* sapphire (alumina), aluminum vacancy neighboring nitrogen on the oxygen site (VAl–NO), charge -1, spin 1/2, about C1 symmetry, nucleus: Al with 5 O at 1.76 to 2.10 Å and 1 N at 2.01 Å, 2.01 Å from the atom with the most spin: HSE06 hybrid DFT (remark: the isotropic part lacks core polarization) isotropic ²⁷Al hyperfine coupling a -20.4 MHz, axial ²⁷Al hyperfine coupling b (A∥ = a + 2b) 0.80 MHz
* AlN (aluminum nitride), aluminum self-interstitial (Al_i), charge +2, spin 1/2, about C3v symmetry, nucleus: Al with 3 N at 1.83 Å and 6 Al at 2.41 Å, part of the defect and with the most spin: r2SCAN on HSE06 geometries (remark: this charge is never the stable one; the isotropic part lacks core polarization) isotropic ²⁷Al hyperfine coupling a 1005 MHz, axial ²⁷Al hyperfine coupling b (A∥ = a + 2b) 47.9 MHz